At the PBE0-D3(BJ) level, gaseous SeMe shows a dipole moment of 1.49 D, a highest occupied molecular orbital (HOMO) energy of -6.30 eV, a calculated HOMO–LUMO gap of 2.54 eV, a zero-point vibrational energy (ZPVE) of 92.3 kJ/mol, an entropy at 298 K and standard pressure of 254 J/(mol K) and a strongest infrared absorption peak, harmonic wavenumber of 520 1/cm.
At the ωB97M-V without VV10//ωB97X-D3(BJ) level, gaseous PdCl2 (name: palladium dichloride) shows a dipole moment of 0.00 D.
At the scalar-relativistic r2SCAN level, a neutral F atom interacting with a neutral Ni atom in vacuum (lowest state found, a positive value means Ni is the positive end of the dipole) shows a dipole moment at R = 0.9 Å of -2.07 D, a dipole moment at R = 1 Å of -1.10 D, a dipole moment at R = 1.1 Å of -0.10 D, a dipole moment at R = 1.2 Å of 0.83 D, a dipole moment at R = 1.3 Å of 1.63 D and a dipole moment at R = 1.4 Å of 2.29 D.
At the PBE0-D3(BJ) level, gaseous CoI(CO)4 shows a dipole moment of 2.56 D, a highest occupied molecular orbital (HOMO) energy of -7.09 eV, a calculated HOMO–LUMO gap of 4.44 eV, a zero-point vibrational energy (ZPVE) of 90.8 kJ/mol, an entropy at 298 K and standard pressure of 447 J/(mol K) and a strongest infrared absorption peak, harmonic wavenumber of 2156 1/cm.
According to ωB97X-D3(BJ), gaseous NbI5 has a dipole moment of 0.14 D.
At the scalar-relativistic r2SCAN level, a neutral V atom interacting with a neutral La atom in vacuum (lowest state found, a positive value means La is the positive end of the dipole) shows a dipole moment at R = 0.7 Å of 0.90 D, a dipole moment at R = 0.8 Å of 1.44 D, a dipole moment at R = 0.9 Å of 2.89 D, a dipole moment at R = 1 Å of 3.15 D, a dipole moment at R = 1.1 Å of 2.67 D and a dipole moment at R = 1.2 Å of 1.36 D.
At the PBE0-D3(BJ) level, gaseous Hf(iBu)Cl3 shows a dipole moment of 2.56 D, a highest occupied molecular orbital (HOMO) energy of -7.78 eV, a calculated HOMO–LUMO gap of 6.14 eV, a zero-point vibrational energy (ZPVE) of 324.5 kJ/mol, an entropy at 298 K and standard pressure of 471 J/(mol K) and a strongest infrared absorption peak, harmonic wavenumber of 2750 1/cm.
At the ωB97M-V without VV10//ωB97X-D3(BJ) level, gaseous GeMe3(NSi2H6) (name: (disilylamino)trimethylgermane) shows a dipole moment of 1.92 D.
At the ωB97M-V without VV10//ωB97X-D3(BJ) level, gaseous InCl3(NH3) (name: amminetrichloroindium) shows a dipole moment of 5.81 D.
According to PBE0-D3(BJ), gaseous TeH (remark: spin-orbit coupling is treated only roughly) has a dipole moment of 0.15 D, a highest occupied molecular orbital (HOMO) energy of -6.45 eV, a calculated HOMO–LUMO gap of 2.22 eV, a zero-point vibrational energy (ZPVE) of 12.9 kJ/mol, an entropy at 298 K and standard pressure of 213 J/(mol K) and a strongest infrared absorption peak, harmonic wavenumber of 2153 1/cm.
At the scalar-relativistic r2SCAN level, a neutral F atom interacting with a neutral K atom in vacuum (lowest state found, a positive value means K is the positive end of the dipole) shows a dipole moment at R = 0.9 Å of -0.34 D, a dipole moment at R = 1 Å of -0.18 D, a dipole moment at R = 1.1 Å of -0.19 D, a dipole moment at R = 1.2 Å of -0.15 D, a dipole moment at R = 1.3 Å of 0.58 D and a dipole moment at R = 1.4 Å of 1.80 D.
At the PBE0-D3(BJ) level, gaseous IrF3 shows an electric dipole moment of 2.08 D, a highest occupied molecular orbital energy of -8.54 eV, a calculated HOMO-LUMO gap of 3.99 eV, a zero-point vibrational energy (ZPVE) of 15.6 kJ/mol and an entropy S°(T) at T = 298 K of 323 J/(mol K).
According to ωB97X-D3(BJ), gaseous SiH3NHNH2 has a dipole moment of 2.33 D.
According to ωB97M-V without VV10//ωB97X-D3(BJ), gaseous MoCl5(AsH3) (name: (arsine)pentachloromolybdenum) has a dipole moment of 2.91 D.
According to ωB97M-V without VV10//ωB97X-D3(BJ), gaseous Cu(acac)(N2) (name: (acetylacetonato)(dinitrogen)copper) has a dipole moment of 0.28 D.
At the ωB97X-D3(BJ) level, gaseous AlClF2 shows a dipole moment of 0.44 D.
At the PBE0-D3(BJ) level, gaseous [Zn(SMe)2]2 shows a dipole moment of 0.36 D, a highest occupied molecular orbital (HOMO) energy of -6.49 eV, a calculated HOMO–LUMO gap of 5.17 eV, a zero-point vibrational energy (ZPVE) of 413.6 kJ/mol, an entropy at 298 K and standard pressure of 599 J/(mol K) and a strongest infrared absorption peak, harmonic wavenumber of 405 1/cm.
According to scalar-relativistic r2SCAN, a neutral He atom interacting with a neutral S atom in vacuum (lowest state found, a positive value means S is the positive end of the dipole) has a dipole moment at R = 0.25 Å of -0.53 D, a dipole moment at R = 0.3 Å of -0.38 D, a dipole moment at R = 0.35 Å of -0.42 D, a dipole moment at R = 0.4 Å of -0.54 D, a dipole moment at R = 0.45 Å of -0.65 D and a dipole moment at R = 0.5 Å of -0.76 D.
At the rev-vdW-DF2 level, gaseous Ag(C10H10F7O2)(PEt3) (C10H10F7O2 has SMILES CC(C)(C)C(=O)C=C([O-])C(F)(F)C(F)(F)C(F)(F)F) (from the crystal with space group Pbcn, 8 formula units per primitive cell) shows a dipole moment of 7.59 D, a lowest harmonic vibrational frequency of 7 1/cm, an average Ag–O bond length of 2.243 Å and an average Ag–P bond length of 2.301 Å.
According to PBE0-D3(BJ), gaseous Zn(acac)2(py) (acac: acetylacetonato, py: pyridine) has a dipole moment of 3.93 D, a highest occupied molecular orbital (HOMO) energy of -6.06 eV, a calculated HOMO–LUMO gap of 4.53 eV, a zero-point vibrational energy (ZPVE) of 830.3 kJ/mol, an entropy at 298 K and standard pressure of 683 J/(mol K) and a strongest infrared absorption peak, harmonic wavenumber of 1661 1/cm.
At the rev-vdW-DF2 level, gaseous Hf(C7H7)(C5H5) (C7H7 has SMILES C1=CC=C[CH-]C=C1) (from the crystal with space group Pnma, 4 formula units per primitive cell, hypothetical packing copied from the Zr analogue) shows a dipole moment of 2.07 D and an average Hf–C bond length of 2.374 Å.
According to PBE0-D3(BJ), gaseous Hf(NMe2)4(py) (py: pyridine) has a dipole moment of 5.09 D, a highest occupied molecular orbital (HOMO) energy of -5.09 eV, a calculated HOMO–LUMO gap of 3.57 eV, a zero-point vibrational energy (ZPVE) of 1090.2 kJ/mol, an entropy at 298 K and standard pressure of 725 J/(mol K) and a strongest infrared absorption peak, harmonic wavenumber of 2939 1/cm.
At the scalar-relativistic r2SCAN level, a neutral Ga atom interacting with a neutral Ir atom in vacuum (lowest state found, a positive value means Ir is the positive end of the dipole) shows a dipole moment at R = 0.8 Å of -0.02 D, a dipole moment at R = 0.9 Å of 0.04 D, a dipole moment at R = 1 Å of 0.11 D, a dipole moment at R = 1.1 Å of 0.27 D, a dipole moment at R = 1.2 Å of 0.38 D and a dipole moment at R = 1.3 Å of 0.21 D.
At the PBE0-D3(BJ) level, gaseous Hf(NMe2)3(acac) (acac: acetylacetonato) shows a dipole moment of 3.44 D, a highest occupied molecular orbital (HOMO) energy of -5.36 eV, a calculated HOMO–LUMO gap of 3.73 eV, a zero-point vibrational energy (ZPVE) of 937.8 kJ/mol, an entropy at 298 K and standard pressure of 682 J/(mol K) and a strongest infrared absorption peak, harmonic wavenumber of 1660 1/cm.
According to scalar-relativistic r2SCAN, an isolated pair of neutral Rh and Ir atoms (lowest electronic state found, positive if the Ir end is positive) has a dipole moment at R = 0.9 Å of -1.05 D, a dipole moment at R = 1 Å of -1.09 D, a dipole moment at R = 1.1 Å of -0.58 D, a dipole moment at R = 1.2 Å of -0.26 D, a dipole moment at R = 1.3 Å of 2.09 D and a dipole moment at R = 1.4 Å of 2.17 D.
According to ωB97X-D3(BJ), gaseous RuH(NH2)(cod)(CO)2 (cod: 1,5-cyclooctadiene) has a dipole moment of 3.72 D.
At the PBE0-D3(BJ) level, gaseous Ge(nPr)Cl3 shows a dipole moment of 3.21 D, a highest occupied molecular orbital (HOMO) energy of -8.86 eV, a calculated HOMO–LUMO gap of 7.54 eV, a zero-point vibrational energy (ZPVE) of 258.8 kJ/mol, an entropy at 298 K and standard pressure of 429 J/(mol K) and a strongest infrared absorption peak, harmonic wavenumber of 431 1/cm.
According to PBE0-D3(BJ), gaseous Fe(CO)3 has a dipole moment of 1.21 D, a highest occupied molecular orbital (HOMO) energy of -6.38 eV, a calculated HOMO–LUMO gap of 3.58 eV, a zero-point vibrational energy (ZPVE) of 61.9 kJ/mol, an entropy at 298 K and standard pressure of 372 J/(mol K) and a strongest infrared absorption peak, harmonic wavenumber of 2078 1/cm.
At the PBE0-D3(BJ) level, gaseous Ta(NtBu)(OtBu)3 shows a dipole moment of 0.81 D, a highest occupied molecular orbital (HOMO) energy of -6.70 eV, a calculated HOMO–LUMO gap of 6.42 eV, a zero-point vibrational energy (ZPVE) of 1322.9 kJ/mol, an entropy at 298 K and standard pressure of 759 J/(mol K) and a strongest infrared absorption peak, harmonic wavenumber of 1029 1/cm.
According to PBE0-D3(BJ), gaseous Ba(dmamp)2 (dmamp: 1-dimethylamino-2-methyl-2-propoxo) has a dipole moment of 4.67 D, a highest occupied molecular orbital (HOMO) energy of -5.69 eV, a calculated HOMO–LUMO gap of 4.91 eV, a zero-point vibrational energy (ZPVE) of 1041.0 kJ/mol, an entropy at 298 K and standard pressure of 650 J/(mol K) and a strongest infrared absorption peak, harmonic wavenumber of 2972 1/cm.
At the ωB97M-V without VV10//ωB97X-D3(BJ) level, gaseous MoS2 (name: molybdenum disulfide) shows a dipole moment of 3.92 D.
According to scalar-relativistic r2SCAN, a neutral O atom interacting with a neutral Lu atom in vacuum (lowest state found, a positive value means Lu is the positive end of the dipole) has a dipole moment at R = 0.2 Å of 1.00 D, a dipole moment at R = 0.25 Å of 1.07 D, a dipole moment at R = 0.3 Å of 0.84 D, a dipole moment at R = 0.35 Å of -0.26 D, a dipole moment at R = 0.4 Å of -1.54 D and a dipole moment at R = 0.45 Å of -1.07 D.